According to phonons alone in PBEsol, with the spins held in order, at 300 K, ZrFe4Zn (space group F-43m) has a resistivity due to electron-phonon scattering at room temperature of 20.67 μΩ·cm and an electronic mean free path ℓ (300 K, phonon scattering only) of 7.5 nm.
At the the Boltzmann equation for a metal (on r2SCAN's electron-phonon coupling, with PBEsol's spin-orbit correction) level, BiSc<sub>3</sub>Sb<sub>2</sub> (space group P-3m1, trigonal) (spin-orbit: if heavy) shows a resistivity due to electron-phonon scattering at room temperature of 21.96 μΩ·cm, a phonon-limited resistivity at room temperature along the most conductive direction (r2SCAN, with any spin-orbit correction) of 21.62 μΩ·cm, a resistivity anisotropy ρ<sub>max</sub>/ρ<sub>min</sub> (r2SCAN, with any spin-orbit correction) of 1.05, an electron λ<sub>mfp</sub> (300 K, r2SCAN, any SOC correction applied) of 22.8 nm, a Drude relaxation time at room temperature (r2SCAN, with any spin-orbit correction) of 36.1 fs and a r2SCAN resistivity of a square wire of width 8 nm at room temperature, including any spin-orbit correction of 81.0 μΩ·cm.
According to the Boltzmann equation for a metal (on r2SCAN's electron-phonon coupling, with PBEsol's spin-orbit correction), Ta4CN3 (space group P-6m2) (spin-orbit: if heavy) has a resistivity due to electron-phonon scattering at room temperature of 25.46 μΩ·cm, a phonon-limited resistivity at room temperature along the most conductive direction (r2SCAN, with any spin-orbit correction) of 20.55 μΩ·cm, a resistivity anisotropy ρ<sub>max</sub>/ρ<sub>min</sub> (r2SCAN, with any spin-orbit correction) of 2.37, an electron λ<sub>mfp</sub> (300 K, r2SCAN, any SOC correction applied) of 6.1 nm, a Drude relaxation time at room temperature (r2SCAN, with any spin-orbit correction) of 13.3 fs and a r2SCAN resistivity of a square wire of width 8 nm at room temperature, including any spin-orbit correction of 31.8 μΩ·cm.
At the phonons alone in r2SCAN, at 300 K level, Sc<sub>2</sub>SeS (space group R-3m, rhombohedral) (spin-orbit: if heavy) shows a resistivity due to electron-phonon scattering at room temperature of 46.47 μΩ·cm and an electron λ<sub>mfp</sub> (300 K, r2SCAN, any SOC correction applied) of 3.9 nm.
According to the Boltzmann equation for a metal (on r2SCAN's electron-phonon coupling, with PBEsol's spin-orbit correction), rock-salt ThN (space group Fm-3m) (spin-orbit: if heavy) has a resistivity due to electron-phonon scattering at room temperature of 21.92 μΩ·cm, a phonon-limited resistivity at room temperature along the most conductive direction (r2SCAN, with any spin-orbit correction) of 21.92 μΩ·cm, a resistivity anisotropy ρ<sub>max</sub>/ρ<sub>min</sub> (r2SCAN, with any spin-orbit correction) of 1.00, an electron λ<sub>mfp</sub> (300 K, r2SCAN, any SOC correction applied) of 4.4 nm, a Drude relaxation time at room temperature (r2SCAN, with any spin-orbit correction) of 4.9 fs and a r2SCAN resistivity of a square wire of width 8 nm at room temperature, including any spin-orbit correction of 31.1 μΩ·cm. Experiment gives ThN (Fm-3m) a resistivity of 20 μΩ cm (fcc).
At the phonons alone in PBEsol, with the spins held in order, at 300 K level, Pd<sub>3</sub>Fe (space group P6<sub>3</sub>/mmc, hexagonal) shows a resistivity due to electron-phonon scattering at room temperature of 4.63 μΩ·cm and an electronic mean free path ℓ (300 K, phonon scattering only) of 48.6 nm.
According to phonons alone in r2SCAN, at 300 K, NiYSi<sub>2</sub> (space group Cmcm, orthorhombic) (spin-orbit: if heavy) has a resistivity due to electron-phonon scattering at room temperature of 18.07 μΩ·cm and an electron λ<sub>mfp</sub> (300 K, r2SCAN, any SOC correction applied) of 8.6 nm.
At the the Boltzmann equation for a metal (on r2SCAN's electron-phonon coupling, with PBEsol's spin-orbit correction) level, AlRe<sub>2</sub>Ta (space group Fm-3m, cubic) (spin-orbit: if heavy) shows a resistivity due to electron-phonon scattering at room temperature of 15.60 μΩ·cm, a phonon-limited resistivity at room temperature along the most conductive direction (r2SCAN, with any spin-orbit correction) of 15.60 μΩ·cm, a resistivity anisotropy ρ<sub>max</sub>/ρ<sub>min</sub> (r2SCAN, with any spin-orbit correction) of 1.00, an electron λ<sub>mfp</sub> (300 K, r2SCAN, any SOC correction applied) of 5.2 nm, a Drude relaxation time at room temperature (r2SCAN, with any spin-orbit correction) of 9.6 fs and a r2SCAN resistivity of a square wire of width 8 nm at room temperature, including any spin-orbit correction of 25.3 μΩ·cm.
According to phonons alone in PBEsol, with the spins held in order, at 300 K, CoMnGe (space group Pnma, orthorhombic) has a resistivity due to electron-phonon scattering at room temperature of 33.84 μΩ·cm and an electronic mean free path ℓ (300 K, phonon scattering only) of 10.0 nm.
According to phonons alone in r2SCAN, at 300 K, V<sub>5</sub>Ti<sub>2</sub>C<sub>4</sub>N<sub>3</sub> (space group R-3m, rhombohedral) (spin-orbit: if heavy) has a resistivity due to electron-phonon scattering at room temperature of 86.55 μΩ·cm and an electron λ<sub>mfp</sub> (300 K, r2SCAN, any SOC correction applied) of 4.4 nm.
According to phonons alone in r2SCAN, at 300 K, Tc<sub>2</sub>Cr<sub>3</sub>C<sub>4</sub> (space group R3m, rhombohedral) (spin-orbit: if heavy) has a resistivity due to electron-phonon scattering at room temperature of 23.40 μΩ·cm and an electron λ<sub>mfp</sub> (300 K, r2SCAN, any SOC correction applied) of 5.5 nm.
At the the Boltzmann equation for a metal (on r2SCAN's electron-phonon coupling, with PBEsol's spin-orbit correction) level, IrScSb (space group F-43m, cubic) (spin-orbit: if heavy) shows a resistivity due to electron-phonon scattering at room temperature of 34.86 μΩ·cm, a phonon-limited resistivity at room temperature along the most conductive direction (r2SCAN, with any spin-orbit correction) of 34.86 μΩ·cm, a resistivity anisotropy ρ<sub>max</sub>/ρ<sub>min</sub> (r2SCAN, with any spin-orbit correction) of 1.00, an electron λ<sub>mfp</sub> (300 K, r2SCAN, any SOC correction applied) of 3.9 nm, a Drude relaxation time at room temperature (r2SCAN, with any spin-orbit correction) of 8.3 fs and a r2SCAN resistivity of a square wire of width 8 nm at room temperature, including any spin-orbit correction of 49.4 μΩ·cm.